First-principles data

[r2SCAN+rVV10//PBE0-D3(BJ)] gas-phase reaction Al(CH3)I2 → Al(CH3)I + I (remark: not checked against measurements): reaction enthalpy at 298 K = 331.1 kJ/mol
[r2SCAN-D4//PBE0-D3(BJ)] gas-phase reaction W(NEtMe)6 → W(NHMe)(NEtMe)5 + C2H4 (remark: not checked against measurements): reaction enthalpy at 298 K = 68.0 kJ/mol
[PBE0-D3(BJ)//ωB97X-D3(BJ)] the gas-phase protolysis AlH(CH3)2 + HCl → Al(CH3)2Cl + H2: reaction enthalpy at 298 K = -159.1 kJ/mol
[CCSD(T)//PBE0-D3(BJ)] gas-phase reaction Mg(NHMe)2 → MgH(NHMe) + HN=CH2 (remark: not checked against measurements): reaction enthalpy at 298 K = 147.4 kJ/mol
[ωB97M-V//ωB97X-D3(BJ)] the gas-phase ligand exchange SiH2Cl2 + Al(CH3)3 → SiHCl2CH3 + AlH(CH3)2 (remark: not checked against measurements): reaction enthalpy at 298 K = -16.0 kJ/mol, Gibbs energy of reaction at 100 °C and 1 bar = -18.7 kJ/mol, Gibbs energy of reaction at 200 °C and 1 bar = -19.8 kJ/mol, Gibbs energy of reaction at 300 °C and 1 bar = -21.0 kJ/mol, Gibbs energy of reaction at 400 °C and 1 bar = -22.3 kJ/mol
[ωB97M-V//PBE0-D3(BJ) in PySCF] the gas-phase reaction CH3N(CH3)CH2CHNCH3 → CH3N(CH3)CH2CHN + CH3 (remark: not checked against measurements): reaction enthalpy at 298 K = 311.9 kJ/mol
[PBE0-D3(BJ)//ωB97X-D3(BJ)] formation of PtHCl(PF3)3 from Pt(PF3)3 and HCl by gas-phase oxidative addition (remark: the same calculation in ωB97M-V missed its lab check on transition metals' reaction enthalpies; the path may end in a higher isomer of the product): reaction enthalpy at 298 K = -22.8 kJ/mol
[CCSD(T)//PBE0-D3(BJ)] the gas-phase reaction ZnMe(tBu) → ZnHMe + Me2C=CH2 (remark: not checked against measurements): reaction enthalpy at 298 K = 79.2 kJ/mol
[CCSD(T)//ωB97X-D3(BJ)] the gas-phase reaction Al(CH3CH(CH3)O)(CH3)2 + cyclo[NHSiH2NHSiH2] → Al(cyclo[NSiH2NHSiH2])(CH3)2 + CH3CH(CH3)OH, second reactant: a molecular model of a silazane ring of two Si; surface modeled: silicon nitride (remark: not checked against measurements; a structure keeps a stray imaginary mode): reaction enthalpy at 298 K = 22.1 kJ/mol
[r2SCAN+rVV10//PBE0-D3(BJ)] the gas-phase reaction Al(CH3)ClF → AlClF + CH3 (remark: not checked against measurements): reaction enthalpy at 298 K = 326.7 kJ/mol
[ωB97M-V//PBE0-D3(BJ)] gas-phase reaction Zn(dmap)2 + H2O → Zn(OH)(dmap) + Hdmap, dmap: 1-dimethylamino-2-propoxo (remark: not checked against measurements): reaction enthalpy at 298 K = 48.8 kJ/mol, Gibbs energy of reaction at 298 K and 1 bar = 31 kJ/mol, Gibbs energy of reaction at 500 K and 1 bar = 17 kJ/mol, Gibbs energy of reaction at 700 K and 1 bar = 4 kJ/mol
[r2SCAN-D4//ωB97X-D3(BJ)] the gas-phase oxidative addition RhCl(CO) + CH3OH → RhH(CH3O)Cl(CO) (remark: the same calculation in ωB97M-V missed its lab check on transition metals' reaction enthalpies): reaction enthalpy at 298 K = -66.2 kJ/mol
[PBE0-D3(BJ)] the gas-phase reaction ZrMe4 + HF → ZrMe3F + CH4 (remark: not checked against measurements): reaction enthalpy at 298 K = -230.9 kJ/mol, reaction entropy at 298 K and 1 bar = 2 J/(mol K)
[optB88-vdW//PBE0-D3(BJ)] gas-phase reaction Al(EtCp)(CH3)2 → Al(CH3)3 + cyclo[C(CH2)CHCHCHCH] (remark: not checked against measurements): reaction enthalpy at 298 K = 131.5 kJ/mol
[CCSD(T)//PBE0-D3(BJ)] gas-phase reaction Zr(OEt)4 + H2O → Zr(OH)(OEt)3 + EtOH (remark: not checked against measurements): reaction enthalpy at 298 K = 15.2 kJ/mol
[PBE0-D3(BJ)//ωB97X-D3(BJ)] gas-phase oxidative addition Rh(hfac)(CO) + SiH4 → RhH(SiH3)(hfac)(CO), hfac: hexafluoroacetylacetonate (remark: the same calculation in ωB97M-V missed its lab check on transition metals' reaction enthalpies): reaction enthalpy at 298 K = -170.6 kJ/mol
[r2SCAN-D4//PBE0-D3(BJ)] the gas-phase reaction Al(CH3)2Cl → Al(CH3)Cl + CH3 (remark: not checked against measurements): reaction enthalpy at 298 K = 320.3 kJ/mol
[PW6B95-D3(BJ)//ωB97X-D3(BJ)] gas-phase reaction Ru(cyclo[CHCHCHCHN])(EtCp) + Si(OH)4 → Ru(cyclo[CHCHCHCHN])(OSi(OH)3) + EtCpH, second reactant: a molecular model of a silanol, in a model with no Si-H; surface modeled: silica; EtCpH: 1-ethylcyclopentadiene (remark: not checked against measurements; the new group bends back onto the metal, which a surface may not allow): reaction enthalpy at 298 K = 233.8 kJ/mol
[ωB97M-V//PBE0-D3(BJ)] gas-phase reaction Te(OEt)2 + NH3 → Te(NH2)(OEt) + EtOH (remark: not checked against measurements): reaction enthalpy at 298 K = 8.9 kJ/mol, Gibbs energy of reaction at 298 K and 1 bar = -2 kJ/mol, Gibbs energy of reaction at 500 K and 1 bar = -10 kJ/mol, Gibbs energy of reaction at 700 K and 1 bar = -19 kJ/mol
[r2SCAN-D4//ωB97X-D3(BJ)] vapor-phase NH3 addition to VOCl3 producing V(NH2)(OH)Cl3 (remark: not checked against measurements): reaction enthalpy at 298 K = 78.4 kJ/mol
[r2SCAN-D4//ωB97X-D3(BJ)] vapor-phase SiH4 addition to MoOCl3 producing MoH(SiH3O)Cl3 (remark: not checked against measurements): reaction enthalpy at 298 K = -25.6 kJ/mol
[ωB97M-V//ωB97X-D3(BJ)] gas-phase oxidative addition Rh(C2H4)2(acac) + HCl → RhH(C2H4)2(acac)Cl, acac: acetylacetonate (remark: this method missed its lab check on transition metals' reaction enthalpies): reaction enthalpy at 298 K = -10.6 kJ/mol, Gibbs energy of reaction at 100 °C and 1 bar = 40.4 kJ/mol, Gibbs energy of reaction at 200 °C and 1 bar = 54.1 kJ/mol, Gibbs energy of reaction at 300 °C and 1 bar = 67.8 kJ/mol, Gibbs energy of reaction at 400 °C and 1 bar = 81.4 kJ/mol
[ωB97M-V//PBE0-D3(BJ)] gas-phase reaction In(Me-amd)3 + H2O → In(OH)(Me-amd)2 + HMe-amd, Me-amd: N,N'-dimethylacetamidinato (remark: not checked against measurements): reaction enthalpy at 298 K = 33.8 kJ/mol, Gibbs energy of reaction at 298 K and 1 bar = 22 kJ/mol, Gibbs energy of reaction at 500 K and 1 bar = 12 kJ/mol, Gibbs energy of reaction at 700 K and 1 bar = 1 kJ/mol
[ωB97M-V//ωB97X-D3(BJ)] gas-phase ligand exchange SiH3N(CH3)2 + AlI3 → SiH3I + Al(N(CH3)2)I2 (remark: not checked against measurements): reaction enthalpy at 298 K = 12.6 kJ/mol, Gibbs energy of reaction at 100 °C and 1 bar = 15.9 kJ/mol, Gibbs energy of reaction at 200 °C and 1 bar = 16.7 kJ/mol, Gibbs energy of reaction at 300 °C and 1 bar = 17.5 kJ/mol, Gibbs energy of reaction at 400 °C and 1 bar = 18.2 kJ/mol